We ran rev-vdW-DF2 on Pb2SnSe2Te (P-3m1) (+1.5% biaxial strain in the (10-10) plane) and found that its E_strain is 3.196 meV/atom and its direction-averaged in-plane stress σ_ip (positive for tension) is 1.063 GPa.